DFT results

MACE-MPA-0 (machine-learned potential) predicts that TiNbCr4 (F-43m) (remark: without LO-TO splitting) has a highest-frequency Γ mode without LO–TO splitting of 313 cm-1.
Experiment gives MnS (α, Fm-3m) an ordered moment of 5 μB (for Mn, low temperature, neutron diffraction). MN15-L predicts that MnS (manganous sulfide) (Cmc2₁) has a maximum site-projected spin moment of 4.416 Bohr magnetons.
r²SCAN predicts that MgP4 (P21/c) has a shortest center-to-vertex distance in the Mg coordination polyhedron of 2.619 Å and a maximum first-shell bond length around magnesium of 2.880 Å.
MACE-MPA-0 (machine-learned potential) predicts that F₂Fe₂OSe₂Sr₂ (I4/mmm) has a volume of 19 Å³/atom.